Formula  System  Method  Remark  Lattice thermal conductivity at 300 K for a defect concentration of 1 × 10¹⁷ cm⁻³ [W/m·K]  Lattice thermal conductivity (LTC) with 1 × 10^18 defects/cm^3 at T = 300 K [W/m·K]  Phonon contribution to the thermal conductivity at 300 K with 1 × 10¹⁹ defects per cm³ [W/m·K]  300 K lattice thermal conductivity at a defect density of 1E20 cm-3 [W/m·K]  Phonon thermal conductivity at 300 K and a defect density of 1 × 10²¹ cm⁻³ [W/m·K]
3C-silicon carbide  Cu-on-Si substitution, neutral, 3 unpaired electrons  HSE06 (partly with r²SCAN force constants) + T-matrix and Boltzmann transport  the same calculation in r2SCAN missed its lab check; leaves out scattering by the defect's spin or reorientation; may not be converged in the phonon mesh; from a small supercell, whose images affect the defect strongly  538  516  423  240  104